* subsurface N_i at the Si-terminated MnP-type RhSi(011) surface, b < a < c, N adlayer at 5.1 nm⁻² (4/cell), most weakly held adatom, most stable site in the 2.15–4.3 Å depth range, coadsorbed atoms left on the surface: rev-vdW-DF2 height of N above the clean surface's top atoms -2.54 Å, distance from N to the nearest Si 1.77 Å, distance from N to the nearest Rh 2.20 Å, distance from N to the nearest other N of the layer 3.60 Å, Bader charge of N -1.88 e
* subsurface interstitial N under the Ni/Si-terminated NiSi(010) surface, axes b < a < c, the most weakly bound atom of an adsorbed layer of 5.2 N atoms/nm² (3 per cell), with the others left on the surface, most stable site 2.15 to 4.3 Å deep: rev-vdW-DF2 height of N above the clean surface's top atoms -3.13 Å, distance from N to the nearest Si 1.73 Å, distance from N to the nearest Ni 1.94 Å, distance from N to the nearest other N of the layer 4.69 Å, Bader charge of N -1.84 e
* atomic N adsorbate on the Si-terminated TaSi2 (10-12) facet, least strongly bound atom of the N adlayer (4.9 nm⁻², 5 per cell), lowest-energy site, other adatoms remaining on the surface: rev-vdW-DF2 height of N above the clean surface's top atoms 0.38 Å, distance from N to the nearest Si 1.71 Å, distance from N to the nearest Ta 2.08 Å, distance from N to the nearest other N of the layer 4.62 Å, Bader charge of N -1.70 e